We ran HSE06 on TaW7 (C2/m) (+1.6% uniaxial strain along [100]) and found that its calculated energy band gap is 0.00 eV.